Simulation summary

transition-state theory on r2SCAN+rVV10 run on GaN(10-10), with one NH2 on each top Ga and one H on each top N, reaction N-GaCl2* + NH3 → N-GaCl(NH2)* + HCl (co-reactant's ligand exchange; following N-H* + GaCl3 → N-GaCl2* + HCl; the grafted Ga is bonded to one N and one NH2 of the surface), 0.99 nm² cell (remark: this method missed its lab check on barriers; a higher saddle may lie on the way; the products lie above the transition state) finished: common logarithm of the rate coefficient in s⁻¹ for reaction from the adsorbed state at T = 300 °C = 4.8, common logarithm of the rate coefficient in s⁻¹ for reaction from the adsorbed state at T = 400 °C = 5.8
transition-state theory on rev-vdW-DF2//r2SCAN+rVV10 run on OH/NH-terminated β-Si3N4(0001) (6.0 OH/nm², 6.0 NH/nm²), etch step (*N)2(*NH)SiF + HF(g) → (*N)2SiF2···*NH2 (HF adding across the Si-N back bond (to *NH), with a neighbouring group of the surface as the proton's relay), periodic slab with a lateral area of 1.50 nm² (remark: r2SCAN+rVV10 missed its lab check on barriers; the surface is metastable, as it has a lower form) finished: common logarithm of the rate coefficient in s⁻¹ for crossing the barrier from the adsorbed state at 25 °C = -8.5, common logarithm of the rate coefficient in s⁻¹ for crossing the barrier from the adsorbed state at 250 °C = 0.2, common logarithm of the rate coefficient in s⁻¹ for crossing the barrier from the adsorbed state at 600 °C = 4.8
transition-state theory on rev-vdW-DF2//r2SCAN+rVV10 run on α-cristobalite SiO2(101) with a single-silanol density of 4.9 × 10^14 cm⁻², etch step (*O)3Si(OH) + HF(g) + HF(g) → (*O)3SiF + HF(g) + H2O(g) (HF replacing OH, with a second HF as the proton's relay), lateral cell area of 1.63 nm² (remark: r2SCAN+rVV10 missed its lab check on barriers; the products lie above the transition state) finished: log10 of the unimolecular rate constant in s⁻¹ at 25 °C, adsorbed state to transition state = -3.0, log10 of the unimolecular rate constant in s⁻¹ at 250 °C, adsorbed state to transition state = 3.3, log10 of the unimolecular rate constant in s⁻¹ at 600 °C, adsorbed state to transition state = 6.6
transition-state theory on HSE06-D3(BJ)//r2SCAN+rVV10 run on bare InP(110), reaction SiH3(NiPr2) → SiH3* + NiPr2* (dissociative adsorption), 1.47 nm² cell (remark: r2SCAN+rVV10 missed its lab check on barriers; a lower path may exist) finished: log10 of the rate coefficient in s⁻¹ for crossing the barrier out of the adsorbed state at 100 °C = -3.2, log10 of the rate coefficient in s⁻¹ for crossing the barrier out of the adsorbed state at 200 °C = 0.1, log10 of the rate coefficient in s⁻¹ for crossing the barrier out of the adsorbed state at 300 °C = 2.3, log10 of the rate coefficient in s⁻¹ for crossing the barrier out of the adsorbed state at 400 °C = 3.8